First-principles data

LDA run on Bi1 Sb3 Se4 Te2 (Cm, No. 8) (remark: doubtful: it includes the strain energy of another functional's geometry) finished: formation energy from the elements = -0.2 eV/atom
HSE06 run on intermetallic Co2Pt (100) surface (Pnma, No. 62), 7.7 Å film (remark: doubtful: the cells may be in different spin or electronic states, so their differences needn't come from the stated change) finished: work function Φ = 4.5 eV
r2SCAN+rVV10 run on Hf10Ge7 (hafnium germanide) (P-31m, No. 162), Va_Ge^{0} (12-fold site), 34-atom cell finished: DOS near E_F (about ±0.4 eV) = 0.597 states/eV per atom
r2SCAN run on intermetallic Ti3Bi (Pm-3n, No. 223), Si_Bi, 1 in 8 finished: DOS near E_F (about ±0.4 eV) = 1.302 states/eV per atom